According to r2SCAN+rVV10, ThTl2Br6 (P21/c, monoclinic) has an electron occupation of the 6s subshell per thallium atom of 2.0, a band center ε_6s − E_VBM of occupied Tl states of -3.08 eV, an electron occupation of the 6p subshell per thallium atom of 0.8, an electron occupation of the 6d subshell per thorium atom of 2.1, an electron occupation of the 5f subshell per thorium atom of 0.6 and a band center ε_5f − E_VBM of occupied Th states of -1.00 eV.

At the r2SCAN level, Mo5Ta6Sb (Immm, orthorhombic) shows an electron occupation of the 5d subshell per tantalum atom of 3.9, a centroid of the occupied Ta 5d PDOS (E_F = 0) of -2.31 eV, an electron occupation of the 4d subshell per molybdenum atom of 5.3, a centroid of the occupied Mo 4d PDOS (E_F = 0) of -2.15 eV, an electron occupation of the 5s subshell per antimony atom of 1.4 and a centroid of the occupied Sb 5s PDOS (E_F = 0) of -11.10 eV.

According to r2SCAN, KAl(CO3)(OH)2 (Cmcm) has an electron occupation of the 2p subshell per carbon atom of 1.4, a band center ε_2p − E_VBM of occupied C states of -5.71 eV, an electron occupation of the 2p subshell per oxygen atom of 5.0 and a band center ε_2p − E_VBM of occupied O states of -2.89 eV.

At the r2SCAN level, InTiZr6 (P4/mmm, tetragonal) shows an electron occupation of the 5p subshell per indium atom of 2.6 and a centroid of the occupied In 5p PDOS (E_F = 0) of -2.24 eV.

According to r2SCAN, UCaSr2N4 (P2/m, monoclinic) has an electron occupation of the 6d subshell per uranium atom of 2.1, a band center ε_6d − E_VBM of occupied U states of -2.50 eV, an electron occupation of the 5f subshell per uranium atom of 2.6, a band center ε_5f − E_VBM of occupied U states of -1.36 eV, an electron occupation of the 2p subshell per nitrogen atom of 4.3 and a band center ε_2p − E_VBM of occupied N states of -1.67 eV.

At the r2SCAN+rVV10 level, C15H10N4O2 (P-1, triclinic) shows an electron occupation of the 2p subshell per nitrogen atom of 3.3 and a band center ε_2p − E_VBM of occupied N states of -4.86 eV.

At the r2SCAN level, RuGdBa2O6 (Fm-3m, cubic) shows an electron occupation of the 4d subshell per ruthenium atom of 5.5, a band center ε_4d − E_VBM of occupied Ru states of -4.17 eV, an electron occupation of the 2p subshell per oxygen atom of 5.0 and a band center ε_2p − E_VBM of occupied O states of -2.53 eV.

According to r2SCAN, RuScSb (Pnma, orthorhombic) has an electron occupation of the 5p subshell per antimony atom of 3.5 and a centroid of the occupied Sb 5p PDOS (E_F = 0) of -4.07 eV.

At the r2SCAN+rVV10 level, Sn2Te3 (Pnma) shows an electron occupation of the 5s subshell per tin atom of 1.7, a centroid of the occupied Sn 5s PDOS (E_F = 0) of -6.49 eV, an electron occupation of the 5p subshell per tin atom of 2.1, an electron occupation of the 5s subshell per tellurium atom of 1.8, a centroid of the occupied Te 5s PDOS (E_F = 0) of -11.23 eV and an electron occupation of the 5p subshell per tellurium atom of 4.2.

At the r2SCAN level, RbPdIO6 (P312) shows an electron occupation of the 2p subshell per oxygen atom of 4.9 and a band center ε_2p − E_VBM of occupied O states of -2.69 eV.

At the r2SCAN+rVV10 level, C20H20CdN2O8 (P-1, triclinic) shows an electron occupation of the 2p subshell per carbon atom of 2.6, a band center ε_2p − E_VBM of occupied C states of -5.56 eV, an electron occupation of the 2p subshell per oxygen atom of 4.7 and a band center ε_2p − E_VBM of occupied O states of -4.11 eV.

According to r2SCAN+rVV10, PtNb2Se4S2 (C2/m, monoclinic) has an electron occupation of the 5d subshell per platinum atom of 8.7, a centroid of the occupied Pt 5d PDOS (E_F = 0) of -3.42 eV, an electron occupation of the 4d subshell per niobium atom of 3.9, an electron occupation of the 4p subshell per selenium atom of 4.3, a centroid of the occupied Se 4p PDOS (E_F = 0) of -3.42 eV and an electron occupation of the 3p subshell per sulfur atom of 4.4.

At the r2SCAN+rVV10 level, elpasolite LaNaCs2Cl6 shows an electron occupation of the 5p subshell per cesium atom of 6.0, a band center ε_5p − E_VBM of occupied Cs states of -5.94 eV, an electron occupation of the 5d subshell per lanthanum atom of 1.6, an electron occupation of the 4f subshell per lanthanum atom of 0.2, a band center ε_4f − E_VBM of occupied La states of -0.54 eV and an electron occupation of the 3p subshell per chlorine atom of 5.6.

At the r2SCAN+rVV10 level, Mn2ZnTe4 (Fd-3m, cubic) shows an electron occupation of the 5p subshell per tellurium atom of 4.7 and a centroid of the occupied Te 5p PDOS (E_F = 0) of -2.87 eV.

According to r2SCAN, CoY3Si3 (C2/m, monoclinic) has an electron occupation of the 4d subshell per yttrium atom of 2.2, a centroid of the occupied Y 4d PDOS (E_F = 0) of -2.29 eV, an electron occupation of the 3d subshell per cobalt atom of 7.9, a centroid of the occupied Co 3d PDOS (E_F = 0) of -1.99 eV, an electron occupation of the 3p subshell per silicon atom of 3.0 and a centroid of the occupied Si 3p PDOS (E_F = 0) of -2.93 eV.

At the r2SCAN+rVV10 level, C3H5N2NaO4S (P21/c, monoclinic) shows an electron occupation of the 2p subshell per carbon atom of 2.9, a band center ε_2p − E_VBM of occupied C states of -4.26 eV, an electron occupation of the 2p subshell per oxygen atom of 4.9, a band center ε_2p − E_VBM of occupied O states of -2.79 eV, an electron occupation of the 2p subshell per nitrogen atom of 3.4 and a band center ε_2p − E_VBM of occupied N states of -4.26 eV.